formula, space group, system, theory, result
Cu3TaTe4, P-42m, "temperature: 600, bands: hse06, carriers: holes, doping: 19", perturbation theory (r2SCAN), ε∞ (AMSET input) 10.2
Cd3Li2Te4, "P-43m, No. 215", -, r2SCAN+rVV10, min ω_opt(Γ) 32 1/cm; phonon ω_max 298 1/cm